First-principles data

Crystal  Symmetry  Functional  Volume [Å³/atom]
TiV2Ag4  I4mm  DFT (PBEsol)  15.7